Computed values

Calculations on a surface Cu atom (bonded to O; 2.8 Å below the adsorbate-free surface's top heavy atom; one of 4 alike) beside reacted AlMe2Cl (split into CH3AlCl (on Cu and O) and CH3O (with O from the slab, with no bond to the surface)) on pristine Cu$_2$O(111) (surface coverage 0.81 nm⁻²) with r2SCAN on r2SCAN+rVV10 geometries (remark: another termination may be more stable; the surface is metastable, as it has a lower form; other products may be lower) yield a Bader charge of Cu (ground state) of 0.28 e, a Bader charge of Cu (with the core hole, counting its charge) of 0.81 e and a range of the initial-state Cu 2p3/2 shifts over the like atoms (highest less lowest) of 0.24 eV. Calculations on a surface Cu atom (bonded to 9 Cu, and to Ga of the adsorbate; level with the adsorbate-free surface's top heavy atom; one of 3 alike) beside reacted GaBr3 (split into BrGa (on Cu) and 2 × Br (on Cu)) on pristine copper (111) substrate (surface coverage 1.14 nm⁻²) with r2SCAN on r2SCAN+rVV10 geometries (remark: other products may be lower) yield a Bader charge of Cu (ground state) of -0.09 e, a Bader charge of Cu (with the core hole, counting its charge) of 0.41 e and a range of the initial-state Cu 2p3/2 shifts over the like atoms (highest less lowest) of 0.12 eV.